{"formula": "BaCoRhP2", "sg": "I-4m2", "xc": "DFT (PBEsol)", "bulk modulus [GPa]": 95}
{"formula": "Al6BSb7", "sg": "R3m, no. 160", "xc": "PET-OMat-S (machine-learned potential)", "bulk modulus [GPa]": 52}
{"formula": "ZnHg2Te3", "sg": "Cmc21, no. 36", "xc": "Stillinger-Weber (force field)", "bulk modulus [GPa]": 45}
{"formula": "NbPt2", "sg": "Immm, no. 71", "xc": "vdW-DF2", "bulk modulus [GPa]": 190}
{"formula": "ordered Hf0.5Ti1.5SiC3", "sg": "P3m1, no. 156", "xc": "MACE-MPA-0 (machine-learned potential)", "bulk modulus [GPa]": 149}
{"formula": "KRb2Pb2Cl8", "sg": "P-1, no. 2", "xc": "PET-MAD-S 1.6 (machine-learned potential)", "bulk modulus [GPa]": 8}
{"formula": "BeCd3Se2Te2", "sg": "Pmm2, no. 25", "xc": "DFT (PBEsol)", "bulk modulus [GPa]": 51}
{"formula": "Ga5AlP3As3", "sg": "P3m1", "xc": "PET-OMAD-S (machine-learned potential)", "bulk modulus [GPa]": 72}
{"formula": "Y3InN", "sg": "Pm-3m, no. 221", "xc": "DFT (PBEsol)", "bulk modulus [GPa]": 94}
{"formula": "Sc2GaSb", "sg": "Cmcm, no. 63", "xc": "DFT (r2SCAN)", "bulk modulus [GPa]": 71}
{"formula": "Au2Sn3Pb", "sg": "Pn-3m", "xc": "PET-OMat-S (machine-learned potential)", "bulk modulus [GPa]": 55}
{"formula": "Sc3Au2Ga", "sg": "P4/mmm", "xc": "SevenNet-l3i5 (machine-learned potential)", "bulk modulus [GPa]": 98}
{"formula": "Ca3YPt4", "sg": "I4/mmm", "xc": "DFT (PBEsol)", "bulk modulus [GPa]": 87}
{"formula": "LiBi2NbO6", "sg": "P21/c, no. 14", "xc": "DFT (PBEsol)", "bulk modulus [GPa]": 97}
{"formula": "La2GaAl2Ge", "sg": "P-6m2", "xc": "PET-MAD-S 1.6 (machine-learned potential)", "bulk modulus [GPa]": 64}
{"formula": "Ni4BPb", "sg": "P4/mmm, no. 123", "xc": "DFT (PBEsol)", "bulk modulus [GPa]": 160}